DFT results

Crystal  Symmetry  Case  Theory  Remark  Result
beta-Si3N4  P63/m  Mg on Si's site next to a vacancy of N, charge 0, spin 1/2, on the N site with 3 Si at a mean 1.73 Å, about Cs symmetry, nucleus: N with 3 Si at 1.69 to 1.76 Å, 3.76 Å from the atom with the most spin, mean of 2 alike  PBEsol on HSE06 geometries  this charge is never the stable one  isotropic ¹⁴N hfcc 4.75 MHz; ¹⁴N anisotropic hyperfine constant b (A∥ = a + 2b) 1.63 MHz; ¹⁴N quadrupole coupling constant e²qQ/h -2.06 MHz; spin-up minus spin-down electron count in the atom's Voronoi cell 0.032 electrons
wurtzite GaN  P63mc  Ga on N's site, charge +3, spin 1/2, about Cs symmetry, nucleus: N with 4 Ga at 1.93 to 1.96 Å, 2.91 Å from the atom with the most spin, mean of 2 alike  r2SCAN on HSE06 geometries  this charge is never the stable one; in a test radical the isotropic part was over 25% off the all-electron value  isotropic ¹⁴N hfcc 27.9 MHz; ¹⁴N anisotropic hyperfine constant b (A∥ = a + 2b) 5.07 MHz
sinoite (Si2N2O)  -  pair made of nitrogen on the oxygen site and an oxygen vacancy, charge 0, spin 1/2, about Cs symmetry, nucleus: N with 2 Si at 1.69 Å, part of the defect and with the most spin  r2SCAN on HSE06 geometries  in a test radical the isotropic part was over 25% off the all-electron value  isotropic ¹⁴N hfcc 49.0 MHz; ¹⁴N anisotropic hyperfine constant b (A∥ = a + 2b) 36.8 MHz
aluminum nitride (AlN)  -  pair made of an aluminum vacancy and the hydrogen interstitial, charge +1, spin 3/2, about Cs symmetry, nucleus: N with 4 Al at 1.89 Å, 2.88 Å from the atom with the most spin, mean of 2 alike  PBEsol on HSE06 geometries  a state with opposed spins is lower; the ground state is unsure  isotropic ¹⁴N hfcc 0.86 MHz; ¹⁴N anisotropic hyperfine constant b (A∥ = a + 2b) 1.12 MHz; ¹⁴N quadrupole coupling constant e²qQ/h 0.33 MHz; spin-up minus spin-down electron count in the atom's Voronoi cell 0.062 electrons
c-BN  -  boron vacancy, charge -1, spin 1, about Cs symmetry, nucleus: N with 4 B at 1.56 to 1.58 Å, 2.44 Å from the atom with the most spin, mean of 2 alike  PBEsol on HSE06 geometries  not a gapped ground state in this method  isotropic ¹⁴N hfcc 2.83 MHz; ¹⁴N anisotropic hyperfine constant b (A∥ = a + 2b) 1.13 MHz; ¹⁴N quadrupole coupling constant e²qQ/h 0.07 MHz; spin-up minus spin-down electron count in the atom's Voronoi cell 0.036 electrons